Simulation summary

CuMgMnGaO₄ [#82]
functional: r²SCAN+U
crystal density: 4.70 g/cm^3

Fe₇Al [#229], double counting: fixed, kelvin: 600
functional: r²SCAN+DMFT at 600 K with a fixed double counting, paramagnetic
Eg (DMFT, paramagnetic): 0.0 eV
largest long-lived local moment along one axis in paramagnetic DMFT: 2.11 Bohr magnetons
max. local √⟨m_z²⟩ (DMFT): 2.49 Bohr magnetons

Ruddlesden-Popper Sr₂MoO₄
functional: r²SCAN+rVV10
average volume per atom: 14.0 A^3/atom

NaHgAs [#70], (010) face
functional: r²SCAN+rVV10
ionization potential: 3.65 eV

Ag₁₂Au₃Te₆SBr [#146]
functional: r²SCAN+rVV10
net spin moment: 0.00 μB/atom

LiCuMnGeO₄ [#82]
functional: r²SCAN+U
heat of formation: -1.77 eV/atom

Zr₄IrSi₄ [#12]
functional: r²SCAN
average volume per atom: 17.3 A^3/atom

Ba₃Cu₂O₅ [#8]
functional: r²SCAN
largest atom-resolved magnetic moment: 0.58 Bohr magnetons
saturation magnetisation μ_0M_s: 0.00 T
min(E_non-FM) − EFM: -3 meV per magnetic atom

Ho2CuO4 [Cmce]
functional: r²SCAN
average volume per atom: 12.3 A^3/atom

PrCoH [#141], spin polarisation off
functional: r²SCAN
heat of formation: -0.13 eV/atom

NbOF [P2/m]
functional: HSE06
crystal density: 4.62 g/cm^3

LaCo2 [I41/amd]
functional: r²SCAN
average volume per atom: 19.5 A^3/atom

Fe₂Ir₃B [#194]
functional: r²SCAN
computed energy gap: 0.00 eV

VNiPt₂ [#139]
functional: r²SCAN
net spin moment: 0.00 μB/atom

AlCr2TiN4 [P3m1]
functional: r²SCAN
remark: the magnetic order is undecided
largest atom-resolved magnetic moment: 2.57 Bohr magnetons
saturation magnetisation μ_0M_s: 0.00 T
abs((N_↑ − N_↓)/(N_↑ + N_↓)) at EF: 0.00 %
min(E_non-FM) − EFM: -121 meV per magnetic atom

AuGe₂BO₆ [#1], spin polarisation off
functional: r²SCAN
computed direct band gap: 0.95 eV

NbMoC [#43]
functional: r²SCAN
crystal density: 8.46 g/cm^3
energy relative to the most stable decomposition products: 85 meV/atom
cohesive energy of the solid: 6.92 eV/atom
density of states at the Fermi energy: 0.46 per eV per atom

Co₅SiB₂ [#140]
functional: r²SCAN
average volume per atom: 9.2 A^3/atom

Ca₂LuS₃ [#164]
functional: r²SCAN
average volume per atom: 21.6 A^3/atom

TiO₂(N₂O₄) [#2]
functional: r²SCAN+U+rVV10
heat of formation: -1.23 eV/atom

Ga₂N [#4]
functional: r²SCAN
average volume per atom: 14.1 A^3/atom

Mn2V2O7 [Fdd2]
functional: a test of r²SCAN+U's magnetic order (no splitting calculated)
remark: not an altermagnet, but too close in energy to one to be ranked
HSE06 mean altermagnetic band splitting: 0.000 eV

RbNaZn2Se3 [Pccn], no spin
functional: r²SCAN
heat of formation: -1.08 eV/atom

hexagonal MnNiGa, (0001) face
functional: r²SCAN
specific surface energy: 1.58 J/m^2